Simulation summary

At the HSE06@PBE level, the (110) rock-salt lithium chloride surface (Fm-3m, #225) (5.4 Å thick layer) shows an electron affinity (EA) of 1.47 eV.